Calculated properties

AgNCl (No. 70) was studied in r²SCAN+rVV10, where its lowest optical phonon frequency at Γ equals -23 cm^-1 and its highest zone-centre phonon wavenumber with the longitudinal-optical (LO) correction equals 2386 cm^-1.
Within r²SCAN+rVV10, K$_3$SeS$_2$ (No. 189) is found to have a lowest optical phonon frequency at Γ of 42 cm^-1 and a highest zone-centre phonon wavenumber with the longitudinal-optical (LO) correction of 454 cm^-1.
Within r²SCAN+rVV10, CuC$_4$N$_3$ (No. 15) is found to have a lowest optical phonon frequency at Γ of -76 cm^-1 and a highest zone-centre phonon wavenumber with the longitudinal-optical (LO) correction of 2294 cm^-1.
Hf$_2$LaTlS$_6$ (No. 26) was studied in r²SCAN+rVV10, where its lowest optical phonon frequency at Γ equals 41 cm^-1 and its highest zone-centre phonon wavenumber with the longitudinal-optical (LO) correction equals 427 cm^-1.
Within r2SCAN, L21 GaVCo$_2$ is found to have a lowest optical phonon frequency at Γ of 226 cm^-1 and a highest zone-centre vibrational wavenumber excluding the longitudinal-optical (LO) shift of 246 cm^-1.
Pb$_3$C$_2$O$_6$F$_2$ (No. 5) was studied in r²SCAN+rVV10, where its lowest optical phonon frequency at Γ equals 51 cm^-1 and its highest zone-centre phonon wavenumber with the longitudinal-optical (LO) correction equals 1520 cm^-1.
PNH$_2$Br$_3$ (No. 2) was studied in r²SCAN+D4, where its lowest optical phonon frequency at Γ equals -54 cm^-1 and its highest zone-centre phonon wavenumber with the longitudinal-optical (LO) correction equals 3454 cm^-1.
Within r2SCAN, Al$_3$GaNb$_2$Zr$_3$ (No. 193) is found to have a lowest optical phonon frequency at Γ of -66 cm^-1 and a highest zone-centre vibrational wavenumber excluding the longitudinal-optical (LO) shift of 331 cm^-1.
Within r²SCAN+rVV10, Al$_3$AsO$_6$ (No. 148) is found to have a lowest optical phonon frequency at Γ of 102 cm^-1 and a highest zone-centre phonon wavenumber with the longitudinal-optical (LO) correction of 872 cm^-1.